Simulation summary

According to DFT-LDA, the anatase modification of TiO₂ ((112) film coherently strained by +1% in plane, C2/c, crystal frame of undistorted anatase with a ≤ b) (remark: not checked against measurements) has an a-axis lattice constant of 3.747 Å, a unit-cell dimension b of 3.747 Å, a lattice parameter c of 9.516 Å, a formula unit volume Vfu of 33.39 Å3 and a largest deviation of α, β or γ from 90° of 1.0 deg. At the DFT-LDA level, gallium-doped wurtzite Al₀.₆₇Sc₀.₃₃N (16.7% of cation sites) ((0001) film, in-plane biaxial strain 0%, a single quasi-random Al₂₄Sc₁₆Ga₈N₄₈ configuration) (remark: not checked against measurements) shows an a-axis lattice constant of 3.249 Å and a lattice constant c of 4.984 Å.